Computed values

Task: estimate the SevenNet-l3i5 (machine-learned potential) result for Ca2Zr3O8 in C2/m (remark: without LO-TO splitting).
Answer: top optical phonon 615 cm-1

Q: What does MACE-MPA-0+D3(BJ) (machine-learned potential) give for monoclinic K2HgCl4 in C2/m (remark: without LO-TO splitting)?
A: The top optical phonon is 261 cm-1.

Task: estimate the DFT-PBEsol result for tetragonal Hf4TiN4 in I4/m (remark: without LO-TO splitting).
Answer: top optical phonon 614 cm-1

Q: What does DFT-PBEsol give for Zr2Ti2VN5 in I4mm (remark: without LO-TO splitting)?
A: The top optical phonon is 651 cm-1.

Task: estimate the DFT-PBEsol result for orthorhombic NaIn2I3 in Immm (remark: without LO-TO splitting).
Answer: top optical phonon 130 cm-1

Task: estimate the DFT-PBEsol result for orthorhombic RbAu2PSe4 in I222 (remark: without LO-TO splitting).
Answer: top optical phonon 409 cm-1

Q: What does DFT-PBEsol give for orthorhombic MnFe5Co2 in Cmm2 (remark: without LO-TO splitting)?
A: The top optical phonon is 330 cm-1.

Task: estimate the DFT-PBEsol result for trigonal TaMo5 in P-3m1 (remark: without LO-TO splitting).
Answer: top optical phonon 242 cm-1

Q: What does SevenNet-0 (machine-learned potential) give for hexagonal Cu11Al in P-62m (remark: without LO-TO splitting)?
A: The top optical phonon is 288 cm-1.

Q: What does DFT-PBEsol give for orthorhombic LuCoH3 in Cmcm (remark: without LO-TO splitting)?
A: The top optical phonon is 1687 cm-1.

Q: What does MACE-MPA-0 (machine-learned potential) give for tetragonal SrAuP in I4_1md (remark: without LO-TO splitting)?
A: The top optical phonon is 260 cm-1.

Task: estimate the PET-OMAD-S (machine-learned potential) result for YZnGa3 in I4mm (remark: without LO-TO splitting).
Answer: top optical phonon 267 cm-1

Q: What does DFT-PBEsol give for tetragonal La2Ni4P3 in I-4m2 (remark: without LO-TO splitting)?
A: The top optical phonon is 394 cm-1.

Q: What does SevenNet-0 (machine-learned potential) give for cubic RuFeRhGa in F-43m (remark: without LO-TO splitting)?
A: The top optical phonon is 220 cm-1.

Task: estimate the PET-OMat-S (machine-learned potential) result for orthorhombic HfTa5W6 in Immm (remark: without LO-TO splitting).
Answer: top optical phonon 183 cm-1

Q: What does SevenNet-l3i5 (machine-learned potential) give for Ni2GaGe2 in Pmmn (remark: without LO-TO splitting)?
A: The top optical phonon is 243 cm-1.